First-principles data

According to transition-state theory on rev-vdW-DF2//r²SCAN+rVV10 (no better than guessing on published processes), the initial uptake of bis(ethylcyclopentadienyl)ruthenium after the inhibitor bis(dimethylamino)dimethylsilane (100 Pa; a layer with a one-molecule gap in each cell wherever it stays, which leaves Co(0001) and SiOCH with none) on bare Co(0001) vs. methylated amorphous SiO<sub>2</sub> standing in for SiOCH, σ(Si-CH<sub>3</sub>) = 2.8 nm⁻², σ(OH) = 1.4 nm⁻² (precursor at 10 Pa) (remark: this method missed its lab check on sticking probabilities; first steps on ideal surfaces, not a film's selectivity; one patch of a glass that a learned potential made; the slab may have a lower form; this approach missed its lab check on selectivity; uptake on Co(0001) may be too high; uptake on SiOCH may be too high) has a log10[uptake rate on Co(0001) / uptake rate on SiOCH] at 250 °C of 16.6 and a log10[uptake rate on Co(0001) / uptake rate on SiOCH] at 350 °C of 13.3.